First-principles data

At the DFT (PBE) level, ordered Sn0.0625Ge0.5625Si0.375 (P3m1) (-2.4% biaxial strain parallel to (0001)) shows a strain energy per atom of 13.46 meV atom⁻¹ and a mean in-plane stress σ_∥ (positive = tensile) of -4.129 GPa.

According to PET-OMat-S (machine-learned potential), breithauptite (NiSb) (P63/mmc) ((0001) in-plane biaxial strain of +1.5%, no out-of-plane cell relaxation) has a strain energy per atom of 5.688 meV atom⁻¹ and a mean in-plane stress σ_∥ (positive = tensile) of 3.346 GPa.

At the rev-vdW-DF2 level, ordered Sn0.5Ge0.5Se0.5Te0.5 (Pmn21) (+1% [001] uniaxial strain) shows a strain energy per atom of 0.142 meV atom⁻¹ and a σ (uniaxial, tension positive) of 0.205 GPa.

According to PET-OMat-S (machine-learned potential), zinc blende CdS (F-43m) (-2% biaxial strain parallel to (001)) has a strain energy per atom of 3.373 meV atom⁻¹ and a mean in-plane stress σ_∥ (positive = tensile) of -1.028 GPa.

According to DFT (LDA), In4O4SeS (P-6m2) (-0.5% biaxial strain parallel to (0001)) has a strain energy per atom of 0.575 meV atom⁻¹ and a mean in-plane stress σ_∥ (positive = tensile) of -1.070 GPa.

At the PET-MAD-S 1.6 (machine-learned potential) level, In6P5As (C222) (-1.6% biaxial strain parallel to (001)) shows a strain energy per atom of 3.372 meV atom⁻¹ and a mean in-plane stress σ_∥ (positive = tensile) of -1.306 GPa.

According to GFN1-xTB (tight binding), ordered PbS0.25Se0.375Te0.375 (Pmm2) (-1% [001] uniaxial strain) has a strain energy per atom of 0.559 meV atom⁻¹ and a σ (uniaxial, tension positive) of -0.657 GPa.

According to GFN1-xTB (tight binding), NbWS3Se (P3m1) ((0001) in-plane biaxial strain of +2.4%, no out-of-plane cell relaxation) has a strain energy per atom of 11.28 meV atom⁻¹ and a mean in-plane stress σ_∥ (positive = tensile) of 4.078 GPa.

According to DFT (PBEsol), GaN ((11-20) in-plane biaxial strain of +2.4%, no out-of-plane cell relaxation) has a strain energy per atom of 15.88 meV atom⁻¹.

According to DFT (PBEsol), ordered RuGe0.25Si0.75 (R3) (-3% biaxial strain parallel to (0001)) has a strain energy per atom of 35.75 meV atom⁻¹ and a mean in-plane stress σ_∥ (positive = tensile) of -14.53 GPa.

According to CHGNet 0.3.0+D3(BJ) (machine-learned potential), ScGaAlN3 (I4mm) ((001) in-plane biaxial strain of -3%, no out-of-plane cell relaxation) has a strain energy per atom of 26.26 meV atom⁻¹ and a mean in-plane stress σ_∥ (positive = tensile) of -16.23 GPa.

At the rev-vdW-DF2 level, ordered W0.75Mo0.25Se1.25Te0.75 (P3m1) ([11-20]–[0001] shear strain: +4.5%) shows a strain energy per atom of 2.414 meV atom⁻¹ and a shear stress σ_s of 0.704 GPa.

At the optB88-vdW level, NaLiCrO4 (Cmcm) ([001]–[100] shear strain: +2.25%) shows a strain energy per atom of 0.593 meV atom⁻¹ and a shear stress σ_s of 0.664 GPa.

At the WC level, Sr2BiTaO6 (Amm2) (-1% biaxial strain parallel to (010)) shows a strain energy per atom of 0.928 meV atom⁻¹ and a mean in-plane stress σ_∥ (positive = tensile) of -0.876 GPa.

At the PET-OMat-S (machine-learned potential) level, LiIrAu (Imma) (uniaxial ε_[100] = -3.6%, ε_⊥ = 0) shows a strain energy per atom of 26.36 meV atom⁻¹ and a σ (uniaxial, tension positive) of -14.03 GPa.

At the PET-OMat-S (machine-learned potential) level, ordered Ge0.5Si0.5O2 (Cmmm) (-1.5% biaxial strain parallel to (001)) shows a strain energy per atom of 5.042 meV atom⁻¹ and a mean in-plane stress σ_∥ (positive = tensile) of -6.317 GPa.

At the non-SCC DFTB (tight binding) level, SiO2 (C2) (-1% biaxial strain in the (001) plane) shows a strain energy per atom of 1.184 meV atom⁻¹ and a mean in-plane stress σ_∥ (positive = tensile) of -1.180 GPa.

At the DFT (r2SCAN) level, a free-standing 2D crystal of WSeTe (+2.4% in-plane biaxial strain) shows a strain energy per atom of 15.12 meV atom⁻¹ and an average in-plane stress (tensile positive) of 2.874 N/m.

At the rigid-ion Morse (force field) level, rutile GeO2 (P42/mnm) ((001) in-plane biaxial strain of +2.25%, no out-of-plane cell relaxation) shows a strain energy per atom of 16.58 meV atom⁻¹ and a mean in-plane stress σ_∥ (positive = tensile) of 11.65 GPa.

According to MACE-MPA-0 (machine-learned potential), Sr2TiNbO6 (P4/mmm) (-1.6% [001] uniaxial strain) has a strain energy per atom of 3.001 meV atom⁻¹ and a σ (uniaxial, tension positive) of -4.749 GPa.

According to EAM (force field), Fe2PtNi (Pmm2) (-0.5% biaxial strain parallel to (010)) has a strain energy per atom of 0.561 meV atom⁻¹ and a mean in-plane stress σ_∥ (positive = tensile) of -1.553 GPa.

According to MACE-MPA-0 (machine-learned potential), WTiO4 (Cmmm) ((010) in-plane biaxial strain of +3%, no out-of-plane cell relaxation) (remark: doubtful: it relaxed to a cell whose proportions differ from the given one's by over 8%) has a strain energy per atom of 28.73 meV atom⁻¹ and a mean in-plane stress σ_∥ (positive = tensile) of 12.52 GPa.

At the CHGNet 0.3.0 (machine-learned potential) level, cubic perovskite KNbO3 (-1% biaxial strain parallel to (001)) shows a strain energy per atom of 3.357 meV atom⁻¹ and a mean in-plane stress σ_∥ (positive = tensile) of -4.105 GPa.

At the PET-MAD-S 1.6 (machine-learned potential) level, kesterite Cu2MgSnS4 (+1% biaxial strain parallel to (001)) shows a strain energy per atom of 0.783 meV atom⁻¹ and a mean in-plane stress σ_∥ (positive = tensile) of 0.606 GPa.